Computed values

1. IrLaSb2 (P4/nmm): r2SCAN wavenumber of the lowest-lying optical phonon at the Brillouin zone centre (negative if imaginary) 57.95 cm^-1